Calculated properties

compound  system  theory  remark  result
SiH(CH<sub>3</sub>)<sub>3</sub>(ads) → Si(CH<sub>3</sub>)<sub>3</sub>(ads) + H(ads) on Ru(0001) at a F precoverage of 11.8 nm⁻²  periodic surface cell of 1.02 square nanometres  optB88-vdW//rev-vdW-DF2  the same calculation in rev-vdW-DF2 missed its lab check on clean surfaces' barriers; the barrier may be too high, as the path starts above the reactants' lowest state; any barrier to entering the layer is left out  E<sub>a</sub>,app (from the gas-phase reactant) 0.13 eV
(CH<sub>3</sub>)<sub>3</sub>CNH<sub>2</sub>* dissociation to CH<sub>3</sub>C(CH<sub>2</sub>)(CH<sub>3</sub>)NH<sub>2</sub>* and H* on the Mo(110) surface at a Cp precoverage of 2.3 nm⁻²  periodic surface cell of 1.75 square nanometres  r2SCAN+rVV10//rev-vdW-DF2  the same calculation in rev-vdW-DF2 missed its lab check on clean surfaces' barriers; any barrier to entering the layer is left out  E<sub>a</sub>,app (from the gas-phase reactant) -0.43 eV
the reaction SiBr3I* → SiBr2I* + Br* on Si-terminated HfSi(210) (axes b < c < a)  -  r2SCAN+rVV10//rev-vdW-DF2  the same calculation in rev-vdW-DF2 missed its lab check; a lower path, on which other bonds change too, may exist; the barrier may be too low, as DFT didn't follow the whole path; it probably has a faster way to split  E<sub>a</sub>,app (from the gas-phase reactant) -2.17 eV
the reaction Si3H8* → SiH3SiH2SiH2* + H* on Co/Si-terminated CoSi(100) precovered with 1.9 (Cp) per nm²  1.56 nm² cell  RPBE//rev-vdW-DF2  -  E<sub>a</sub>,app (from the gas-phase reactant) -1.09 eV
MoO<sub>2</sub>Br<sub>2</sub>* → MoOBr<sub>2</sub>* + O* on H-precovered, Si-terminated Mo<sub>3</sub>Si(110) (14.8 H/nm²)  periodic surface cell of 1.35 square nanometres  optB88-vdW//rev-vdW-DF2  the same calculation in rev-vdW-DF2 missed its lab check on clean surfaces' barriers; the barrier may be too high, as the path starts above the reactants' lowest state; the layer rearranges into a higher form than its reference, and a lower one may exist  E<sub>a</sub>,app (from the gas-phase reactant) -1.59 eV; transition-state energy relative to that on the clean surface, both referenced to the gas phase 1.00 eV
HCOOH* dissociation to CHOH* and O* on the Rh(111) surface at a Cp precoverage of 1.9 nm⁻²  periodic surface cell of 1.57 square nanometres  optB88-vdW//rev-vdW-DF2  the same calculation in rev-vdW-DF2 missed its lab check on clean surfaces' barriers; any barrier to entering the layer is left out  E<sub>a</sub>,app (from the gas-phase reactant) 0.18 eV
reaction Al(CH3)2Cl* → Al(CH3)2* + Cl* on Al-terminated θ-CuAl2(001) precovered with 2.2 hfac per nm²  1.83 nm² cell, hfac: hexafluoroacetylacetonate  r2SCAN+rVV10//rev-vdW-DF2  the same calculation in rev-vdW-DF2 missed its lab check on clean surfaces' barriers; the layer has a lower arrangement that the search missed; the surface itself rearranges; counts from the reactant's rearranged layer; the top may be too high, as its layer is in a higher form than the reactant's; the search may have missed a lower arrangement of the layer; any barrier to entering the layer is left out  E<sub>a</sub>,app (from the gas-phase reactant) -0.73 eV
the reaction PtF6* → PtF5* + F* on Si-terminated PtSi(011) (axes b < a < c) precovered with 2.5 H per nm²  1.58 nm² cell  optB88-vdW//rev-vdW-DF2  the same calculation in rev-vdW-DF2 missed its lab check on clean surfaces' barriers; any barrier to entering the layer is left out; further bonds break past the saddle  E<sub>a</sub>,app (from the gas-phase reactant) -6.65 eV
dissociation of adsorbed IrCl(CO)<sub>3</sub> into adsorbed Ir(CO)<sub>3</sub> and Cl on Al/Ir-terminated IrAl(110) with 7.8 preadsorbed H atoms per nm²  periodic surface cell of 1.02 square nanometres  RPBE//rev-vdW-DF2  -  E<sub>a</sub>,app (from the gas-phase reactant) -1.26 eV
reaction Co(acac)3* → Co(CH3C(O)CHC(CH2)O)(acac)2* + H* on Si-terminated CoSi2(111) precovered with 6.1 Co per nm²  1.49 nm² cell, acac: acetylacetonate  RPBE//rev-vdW-DF2  the barrier may be too high, as the path starts above the reactants' lowest state  E<sub>a</sub>,app (from the gas-phase reactant) 1.47 eV; transition-state energy relative to that on the clean surface, both referenced to the gas phase -1.02 eV
reaction Ir(C2H4)2(Cp)* → Ir(C2H4)2* + (Cp)* on Ir(211)  -  rev-vdW-DF2  this method missed its lab check; the saddle has no imaginary mode on a rigid slab; it probably has a faster way to split  E<sub>a</sub>,app (from the gas-phase reactant) -4.90 eV
reaction Si3H8* → SiH3SiHSiH3* + H* on Si-terminated tetragonal MoSi2(112) precovered with 3.6 (Cp) per nm²  periodic surface cell of 1.65 square nanometres  RPBE//rev-vdW-DF2  the barrier may be too high, as the path starts above the reactants' lowest state; the layer rearranges into a higher form than its reference, and a lower one may exist; the search may have missed a lower arrangement of the layer  E<sub>a</sub>,app (from the gas-phase reactant) 2.63 eV
reaction Al(N(CH<sub>3</sub>)<sub>2</sub>)3* → Al(N(CH<sub>3</sub>)<sub>2</sub>)2* + N(CH<sub>3</sub>)<sub>2</sub>* on Al-terminated RuAl(100) precovered with 11.2 F per nm²  periodic surface cell of 1.61 square nanometres  RPBE//rev-vdW-DF2  the barrier may be too high, as the path starts above the reactants' lowest state; the layer rearranges into a higher form than its reference, and a lower one may exist; the search may have missed a lower arrangement of the layer; any barrier to entering the layer is left out  E<sub>a</sub>,app (from the gas-phase reactant) -0.25 eV
surface reaction W(CH<sub>3</sub>)<sub>6</sub>* → W(CH<sub>3</sub>)<sub>5</sub>* + CH<sub>3</sub>* over Si-terminated tetragonal WSi<sub>2</sub>(112) pre-covered by 3.2 adsorbed N(CH<sub>3</sub>)<sub>2</sub> per square nanometre  periodic surface cell of 1.24 square nanometres  RPBE//rev-vdW-DF2  -  E<sub>a</sub>,app (from the gas-phase reactant) 1.22 eV; transition-state energy relative to that on the clean surface, both referenced to the gas phase 0.81 eV
reaction Ni(iPr-amd)2* → Ni(CH3CH(CH3)NC(CH3)NC(CH3)CH3)(iPr-amd)* + H* on Al/Ni-terminated NiAl(110) precovered with 8.5 H per nm²  1.64 nm² cell, iPr-amd: N,N'-diisopropylacetamidinate  r2SCAN+rVV10//rev-vdW-DF2  the same calculation in rev-vdW-DF2 missed its lab check on clean surfaces' barriers; the barrier may be far too high, as the path may not begin at the reactant's lowest pose; the surface itself rearranges; any barrier to entering the layer is left out  E<sub>a</sub>,app (from the gas-phase reactant) -0.56 eV
*MoOCl<sub>3</sub> → *MoCl<sub>3</sub> + *O on Mo<sub>5</sub>Si<sub>3</sub>(110) (Si-terminated)  -  RPBE//rev-vdW-DF2  the barrier may be far too high, as the path may not begin at the reactant's lowest pose  E<sub>a</sub>,app (from the gas-phase reactant) -0.92 eV
I loss from adsorbed SiH<sub>2</sub>I<sub>2</sub> to give SiH<sub>2</sub>I* and I* on Ni/Si-terminated NiSi(111) with 7.8 atoms/nm² of predeposited Ni  periodic surface cell of 1.16 square nanometres  rev-vdW-DF2  this method missed its lab check on clean surfaces' barriers; the path may rise further; only an estimate, as no saddle converged; further bonds break past the saddle  E<sub>a</sub>,app (from the gas-phase reactant) -3.69 eV
Ni(CH<sub>2</sub>CHCH<sub>2</sub>)<sub>2</sub>* → Ni(CH<sub>2</sub>CHCH<sub>2</sub>)(CH<sub>2</sub>CCH<sub>2</sub>)* + H* on the Ni-terminated (100) surface of δ-Ni<sub>2</sub>Si (b < a < c setting) with 6.7 CH<sub>3</sub>/nm² preadsorbed  periodic surface cell of 1.05 square nanometres  RPBE//rev-vdW-DF2  the layer rearranges into a higher form than its reference, and a lower one may exist  E<sub>a</sub>,app (from the gas-phase reactant) 2.17 eV
elementary step TaBr<sub>5</sub>* → TaBr<sub>4</sub>* + Br* on the Br-precovered (7.2 per nm²) Al-terminated Al<sub>3</sub>Ta(110) surface  periodic surface cell of 1.4 square nanometres  optB88-vdW//rev-vdW-DF2  the same calculation in rev-vdW-DF2 missed its lab check on clean surfaces' barriers; the layer has a lower arrangement that the search missed; the surface itself rearranges; the layer rearranges into a higher form than its reference, and a lower one may exist; may include a further rebuilding of the surface; only an estimate, as no saddle converged  E<sub>a</sub>,app (from the gas-phase reactant) 0.37 eV
the reaction CH3CHCH2* → CH2CHCH2* + H* on Si-terminated IrSi(011) (axes b < a < c) precovered with 15.3 Si per nm²  1.57 nm² cell  rev-vdW-DF2  this method missed its lab check on clean surfaces' barriers; the barrier may be too high, as the path starts above the reactants' lowest state; the layer is metastable  E<sub>a</sub>,app (from the gas-phase reactant) -0.16 eV; transition-state energy relative to that on the clean surface, both referenced to the gas phase 0.33 eV
SiH<sub>3</sub>CH<sub>3</sub>(ads) → SiH<sub>2</sub>CH<sub>3</sub>(ads) + H(ads) on Si-terminated RhSi(011), MnP structure with axes b < a < c, at an F precoverage of 10.1 nm⁻²  periodic surface cell of 1.58 square nanometres  rev-vdW-DF2  this method missed its lab check on clean surfaces' barriers; the layer has a lower arrangement that the search missed; the surface itself rearranges; counts from the reactant's rearranged layer; may include a further rebuilding of the surface; the barrier may be too low, as DFT didn't follow the whole path; any barrier to entering the layer is left out  E<sub>a</sub>,app (from the gas-phase reactant) -0.61 eV
SiH<sub>4</sub>* → SiH<sub>3</sub>* + H* on F-precovered, Si-terminated NbSi<sub>2</sub>(10-12) (16.3 F/nm²)  periodic surface cell of 1.53 square nanometres  rev-vdW-DF2  this method missed its lab check on clean surfaces' barriers; the layer has a lower arrangement that the search missed; the surface itself rearranges; the layer rearranges into a higher form than its reference, and a lower one may exist; may include a further rebuilding of the surface  E<sub>a</sub>,app (from the gas-phase reactant) 1.36 eV
reaction Ti(N(CH3)2)2Cl2* → Ti(N(CH3)2)Cl2* + N(CH3)2* on Al-terminated Al3Ti(110) precovered with 2.9 N(CH3)2 per nm²  periodic surface cell of 1.4 square nanometres  RPBE//rev-vdW-DF2  the layer rearranges into a higher form than its reference, and a lower one may exist  E<sub>a</sub>,app (from the gas-phase reactant) 3.37 eV; transition-state energy relative to that on the clean surface, both referenced to the gas phase 3.01 eV